Simulation summary

We ran Stillinger-Weber (force field) on a sheet of W2MoTeS3Se2 and found that its E_mix (reference: W2MoS4Se2 and W2MoTe4Se2 sheets of the same type) is -11.45 meV per atom.